Computed values

## ScHg2Se3F (space group P-6m2)
PET-OMat-S (machine-learned potential) results
lowest optical phonon at the zone centre (negative if imaginary): -63.30 cm⁻¹

## Pt4Zn3Ge3 (space group P2/m)
PET-OMAD-S (machine-learned potential) results
lowest optical phonon at the zone centre (negative if imaginary): 63.63 cm⁻¹

## CrMoN2 (space group Pmm2)
SevenNet-0 (machine-learned potential) results
lowest optical phonon at the zone centre (negative if imaginary): 127.4 cm⁻¹

## SnSi2Ge3 (space group Imm2), +0.5% uniaxial strain parallel to [001]
PBEsol results
lowest optical phonon at the zone centre (negative if imaginary): 61.56 cm⁻¹

## InScN2 (space group I-42d)
PET-OMAD-S (machine-learned potential) results
lowest optical phonon at the zone centre (negative if imaginary): 128.9 cm⁻¹

## NbMo (space group Cmmm), biaxially strained by +3% in the (100) plane
PBEsol results
lowest optical phonon at the zone centre (negative if imaginary): 183.0 cm⁻¹

## Ga4AsSb2P (space group Pm)
PBE results
lowest optical phonon at the zone centre (negative if imaginary): 39.94 cm⁻¹

## rock-salt ZrN (space group Fm-3m), +0.8% biaxial strain in the (001) plane
WC results
lowest optical phonon at the zone centre (negative if imaginary): 480.0 cm⁻¹

## LaScNb2O8 (space group I-4)
MACE-MPA-0 (machine-learned potential) results
lowest optical phonon at the zone centre (negative if imaginary): 89.05 cm⁻¹

## AuCuSn2 (space group P-3m1)
PBEsol results
lowest optical phonon at the zone centre (negative if imaginary): 85.73 cm⁻¹

## YTiO3 (space group R-3c)
SevenNet-l3i5 (machine-learned potential) results
lowest optical phonon at the zone centre (negative if imaginary): -134.2 cm⁻¹

## HfZrVGeO8 (space group I-4)
MACE-MPA-0 (machine-learned potential) results
lowest optical phonon at the zone centre (negative if imaginary): 69.18 cm⁻¹